Q: What does r2SCAN+SOC give for the (110) surface of AgCu2Zn3 (space group P4/mmm) (6.0 Å film)?
A: The surface energy is 1.3 J/m².

Task: estimate the rev-vdW-DF2 result for the (101) surface of HfTa₄Nb₅ (space group P4/mmm) (9.7 Å thick layer) (remark: doubtful: it includes the strain energy of another functional's geometry).
Answer: surface energy 2.6 J/m²

Q: What does DFT-HSE06 give for the (010) surface of InGaB2As4 (space group P1) (3.7 Å film)?
A: The surface energy is 0.4 J/m².

Q: What does SevenNet-0 (machine-learned potential) give for the (110) surface of Ru3Ir2NiAl2 (space group P4/mmm) (3.9 Å film)?
A: The surface energy is 2.1 J/m².

Task: estimate the DFT-PBEsol result for the (10-10) surface of Li₂IrSi₃ (space group P6₃/mmc) (12.9 Å thick layer).
Answer: surface energy 1.1 J/m²

Task: estimate the DFT-HSE06 result for the (110) surface of Nb₃W₄Mo (space group P4mm) (9.0 Å thick layer) (remark: doubtful: it includes the strain energy of another functional's geometry).
Answer: surface energy 3.1 J/m²

Task: estimate the PET-MAD-S 1.6 (machine-learned potential) result for the (001) surface of ScRhAs (space group Pnma) (11.2 Å film).
Answer: surface energy 1.8 J/m²

Q: What does DFT-PBEsol give for the (110) surface of VMo₃ (space group Fm-3m) (4.4 Å thick layer)?
A: The surface energy is 3.1 J/m².

Q: What does DFT (LDA) give for the (11-20) surface of LaAgSeTe (space group R-3m) (11.8 Å thick layer) (remark: doubtful: it includes the strain energy of another functional's geometry)?
A: The surface energy is 0.5 J/m².

Task: estimate the DFT-HSE06 result for the (11-20) surface of CdS (space group R3m) (6.2 Å thick layer).
Answer: surface energy 0.4 J/m²

Task: estimate the DFT-PBEsol result for the (110) surface of Ti3VCo4 (space group P4/mmm) (10.4 Å film).
Answer: surface energy 2.1 J/m²

Task: estimate the DFT (LDA) result for the (100) surface of Ag₄Al₃ (space group Immm) (7.6 Å thick layer) (remark: doubtful: it includes the strain energy of another functional's geometry).
Answer: surface energy 1.2 J/m²

Task: estimate the DFT-r2SCAN result for the (001) surface of PtPS (space group P2₁3) (8.7 Å thick layer).
Answer: surface energy 0.4 J/m²

Task: estimate the DFT (LDA) result for the (10-10) surface of Hf₂Ni₄ZnAl (space group P-3m1) (10.5 Å thick layer) (remark: doubtful: it includes the strain energy of another functional's geometry).
Answer: surface energy 3.1 J/m²

Q: What does DFT (LDA) give for the (10-11) surface of MgZr₂ (space group C2/m) (8.2 Å thick layer) (remark: doubtful: it includes the strain energy of another functional's geometry)?
A: The surface energy is 1.4 J/m².

Task: estimate the PBEsol+SOC result for the (110) surface of L10 FeNi (space group P4/mmm) (8.7 Å film).
Answer: surface energy 2.7 J/m²

Task: estimate the DFT-r2SCAN result for the (010) surface of Ag₂TeS₂Se (space group Cmc2₁) (12.6 Å thick layer).
Answer: surface energy 0.0 J/m²

Task: estimate the DFT-PBEsol result for the (110) surface of Ti₂CoCu (space group Fm-3m) (6.3 Å thick layer).
Answer: surface energy 1.9 J/m²

Task: estimate the vdW-DF3-opt2 result for the (010) surface of NbP₂ (space group C2/m) (6.5 Å thick layer) (remark: doubtful: it includes the strain energy of another functional's geometry).
Answer: surface energy 2.1 J/m²

Task: estimate the DFT-PBEsol result for the (010) surface of RuSeTe (space group P21/c) (12.3 Å film).
Answer: surface energy 1.2 J/m²

Q: What does r2SCAN+SOC give for the (010) surface of Cs₂PdS₂ (space group Immm) (7.4 Å thick layer)?
A: The surface energy is 0.4 J/m².

Task: estimate the DFT-HSE06 result for the (001) surface of LaSc2Ga4 (space group Immm) (8.8 Å film) (remark: doubtful: it includes the strain energy of another functional's geometry).
Answer: surface energy 1.0 J/m²

Task: estimate the DFT-r2SCAN result for the (101) surface of EuRu₂As₂ (space group I4/mmm) (7.7 Å thick layer) (remark: doubtful: it includes the strain energy of another functional's geometry).
Answer: surface energy 1.4 J/m²

Q: What does SevenNet-l3i5+D3(BJ) (machine-learned potential) give for the (11-20) surface of NaBeSb (space group P6₃/mmc) (8.3 Å thick layer)?
A: The surface energy is 0.9 J/m².